First-principles data

formula	symmetry	method	result
C₁₀H₁₃ClN₄O₅S₂	P1̄	r2SCAN+rVV10	mean atomic volume 10.0 Å³/atom
Co1 Ge2 Yb1	Cmcm	r²SCAN	density of states at the Fermi level 0.86 per eV per atom
La2IrAgGe4	Amm2	r²SCAN	5d orbital population per La atom (occupied states) 2.1; occupied La 5d band center relative to the Fermi level -2.44 eV; 4f orbital population per La atom (occupied states) 0.2; occupied La 4f band center relative to the Fermi level -1.70 eV; 5d orbital population per Ir atom (occupied states) 8.0; occupied Ir 5d band center relative to the Fermi level -2.97 eV
Ge1 Lu1 S3 Tl1	P2₁/m	r2SCAN+rVV10	effective electron mass in the b direction 0.19 m_e; electron mass 5° off the ab-plane normal 2.0 m_e; effective mass mn* for electrons 5° away from the a axis 6.9 m_e
FrGaO2	Ima2	r2SCAN shifted to the HSE06 gap	refractive index in the long-wavelength limit 1.83; high-frequency relative permittivity 3.36; index of refraction at 589 nm 1.86; static electronic birefringence 0.007; Δn at 589 nm 0.007; Abbe number (νd) 40
CaPtBi	P63mc	r²SCAN	minimum platinum–bismuth bond distance d_min 2.82 Å; minimum calcium–platinum bond distance d_min 3.05 Å
Ag2 Ba1 Mg5	Immm	r²SCAN	width of the energy range where the principal components of Re ε differ in sign 0.00 eV; average interband dielectric loss factor ε″ over the 800–2500 nm band 40
Hf2 P3 Si1	P4̄m2	r²SCAN	CIELAB lightness L* 74; a* (CIELAB colour) -2; yellowness (b*) -1; C* value in CIELAB color space 2